Calculated properties

| compound | space group | system | theory | electron effective mass m* [m_e] | experiment |
|---|---|---|---|---|---|
| ordered Sn0.5Si0.25Ge0.25O2 | Pmmm | +1% isotropic strain within the (001) plane | AM05 | 0.16 | - |
| Nb2VTaO10 | Cm | at 10 GPa | vdW-DF-cx | 0.70 | - |
| Cd2Mg3Se2Te3 | Cm | - | revPBE | 0.15 | - |
| ordered Ga0.125Al0.875N | Cm | - | DFT (PBEsol) | 0.29 | - |
| Li2GeTeO6 | R3 | - | PBE+D3(BJ) | 0.53 | - |
| GaIn5P6 | Cm | - | DFT (PBE) | 0.05 | - |
| HfAl2BaO6 | I-42m | - | DFT (PBEsol) | 1.69 | - |
| beta-trisilicon tetranitride | P6_3/m | -0.8% uniaxial strain parallel to [0001] | GFN1-xTB (tight binding) | 1.23 | Si3N4 (amorphous): electron mass = 0.5 m_e (film, approximate value) |
| ordered GaP0.6As0.4 | R3m | - | DFT (PBE) | 0.06 | - |
| HfSnO4 | P-42_1m | +3% uniaxial strain parallel to [110] | r2SCAN+rVV10 | 0.40 | - |
| ordered Ge1.5Si1.5N4 | Pm | -2% isotropic strain within the (001) plane | DFT (PBEsol) | 0.43 | - |
| GeSi2N4 | Imma | - | r2SCAN+rVV10 | 0.32 | - |
| LiCl | P63mc | - | DFT (PBEsol) | 0.51 | - |
| cubic lead hafnium oxide | Pm-3m | - | revTPSS | 0.26 | - |
| ordered AlSb0.25As0.75 | P-43m | +3% uniaxial strain parallel to [001] | PBEsol+D3(BJ) | 0.16 | - |
| Sb2O2Te | R3m | - | DFT (PBE) | 0.33 | - |